First-principles data

Pb$_7$SnS$_8$ (lead tin sulfide) in P4/mmm, neutral sulfur on the lead site (site 4 of 4), calculated in a cell of 32 atoms; AM05 (remark: doubtful: the moment doesn't fit the electron count, so bands are partly filled on this k-mesh); computed HOMO-LUMO gap: 0.000 eV
Mg$_2$CdHgSe$_4$ (magnesium cadmium mercury selenide) in I$\bar{4}$2m, gallium dopant on a mercury site, 1-in-4 replacement; r2SCAN+rVV10; substitution energy: 0.2 eV